Calculations on O4 Si1 Sr2 (Cmc2_1) with r2SCAN0 yield a heat of formation of -2.81 eV atom⁻¹. Measurements on O4 Si1 Sr2 (orthorhombic, Pnma) find a formation enthalpy of -2305 kJ/mol (298 K).

Calculations on BiInS2 (bismuth indium sulfide) (R-3m) with DFT (r2SCAN) yield a heat of formation of -0.40 eV atom⁻¹.

With DFT (r2SCAN), we obtain for Ca3Si9B36C (R3m) a heat of formation of -0.27 eV atom⁻¹.

Calculations on Zn4Se3S (R3m) with r2SCAN+rVV10 yield a heat of formation of -0.85 eV atom⁻¹.